{"formula": "trigonal ZrW2Se8", "sg": "P-3m1", "xc": "mTASK", "calculated band gap [eV]": 0.88}
{"formula": "orthorhombic TiAl2", "sg": "Pmmn", "case": "+0.75% biaxial strain in the (001) plane", "xc": "r²SCAN", "density of states within about 0.2 eV of the Fermi level [states/eV per atom]": 0.622, "energy relative to the unstrained cell [meV/atom]": 0.985, "mean in-plane stress, positive in tension [GPa]": 1.473}